First-principles data

In0.3125Ga0.6875P/In0.0625Ga0.9375As heterojunction (substrate: Al0.5625Ga0.4375As(001))
functional: HSE06 with spin–orbit coupling
conduction band offset ΔEc (positive if lower in In0.3125Ga0.6875P): -0.345 eV
valence band offset ΔEv (positive if lower in In0.0625Ga0.9375As): -0.410 eV
theoretical bandgap of In0.3125Ga0.6875P: 1.939 eV
theoretical bandgap of In0.0625Ga0.9375As: 1.184 eV